[WC] manganese aluminum boride MAB phase (Cmmm, orthorhombic), Mo(Mn) center, 25% Mo-doped: average DOS within approximately ±0.4 eV of the Fermi level = 0.582 states/eV per atom, spin polarization ratio near the Fermi energy = 22.32 %, net spin magnetic moment per cell = 0.926 μB, max. atomic spin moment m_s = 0.538 μB
[LDA] trigonal Ga2NP (P3m1, trigonal), O(N) center (site 1 of 2), 1 out of 8 (remark: doubtful: it includes the strain energy of another functional's geometry): substitution energy = -1.79 eV
[PET-OMat-S (machine-learned potential)] tetragonal RuIr2Si6 (I4/mmm, tetragonal): atomic volume = 15.6 A^3/atom
[PBEsol] trigonal PdNiIn3 (P3m1, trigonal): average DOS within approximately ±0.2 eV of the Fermi level = 0.307 states/eV per atom, Hill shear modulus = 49.51 GPa, E_Hill = 129.1 GPa, elastic modulus C11 = 166.7 GPa, elastic modulus C12 = 86.29 GPa, elastic modulus C13 = 66.72 GPa